DFT results

We ran RPBE on rescaled r2SCAN geometries on one S atom captured by the Ni monovacancy in Ni2Al3 (space group P-3m1, No. 164) (remark: not checked against measurements; the lowest interstitial has a host atom off its site, which may take a high barrier to reach; in the undisturbed crystal it would dissolve less, bind to vacancies more strongly and perhaps move faster) and found that its log₁₀ cv for 50% S trapping at 100 °C (cv in vacancies per host atom) is -16.5, its log₁₀ cv for 50% S trapping at 400 °C (cv in vacancies per host atom) is -9.0 and its log₁₀ cv for 50% S trapping at 800 °C (cv in vacancies per host atom) is -5.6.